| Crystal | System | Functional | Mean distance from S to 2 O neighbours (for the defect's S) [Å] |
|---|---|---|---|
| monoclinic HfO2 | substitutional S on the O site next to substitutional Sn on the Hf site, charge +4, at a 3-fold site of O, C1 symmetry | RPBE at r2SCAN's lattice | 1.581 |